Calculated properties

Crystal	Case	Method	Remark	Initial-state O 1s binding-energy shift (relative to its element's mean in the defect-free film) [eV]	Initial-state O 1s binding-energy shift (relative to the same atom without the defect) [eV]
low-density a-InGaZnO4 model with ρ = 4.75 g·cm⁻³	O atom (bonded to 1 In and 2 Ga; 3.53 Å from the defect) at interstitial H (charge -1; as H on metal; nearest metals Zn at 1.7 Å, In at 1.8 Å, Zn at 2.9 Å, In at 3.2 Å and Ga at 3.3 Å)	r²SCAN	not checked against measurements; a learned potential made the glass; usually not the lowest form at this charge; without the cell's charged background, about 0.2 eV higher per unit of positive charge; with the core hole its sign may differ	0.14	-0.01